Simulation summary

Task: estimate the r²SCAN+rVV10 result for BaLa3Ga4 (Pmmn).
Answer: formation energy from the elements -0.63 eV atom⁻¹

Q: What does r²SCAN+rVV10 give for LiZnSnSbO6 (R3)?
A: The formation energy from the elements is -1.83 eV atom⁻¹.

Task: estimate the r²SCANh result for cubic SnRu (No. 198).
Answer: formation energy from the elements -0.12 eV atom⁻¹

Q: What does r2SCAN give for trigonal Ir<sub>2</sub>Ti<sub>4</sub>C<sub>3</sub> (No. 164)?
A: The formation energy from the elements is -0.78 eV atom⁻¹.

Task: estimate the r2SCAN result for tetragonal InLiS<sub>2</sub> (No. 141).
Answer: formation energy from the elements -1.06 eV atom⁻¹

Q: What does r2SCAN give for orthorhombic CaBiO<sub>4</sub>CF (No. 54)?
A: The formation energy from the elements is -2.29 eV atom⁻¹.

Task: estimate the r2SCAN result for monoclinic VNb<sub>7</sub>N<sub>12</sub> (No. 6).
Answer: formation energy from the elements -1.09 eV atom⁻¹

Task: estimate the HSE06 result for hexagonal AlInS<sub>3</sub> (No. 169).
Answer: formation energy from the elements -0.93 eV atom⁻¹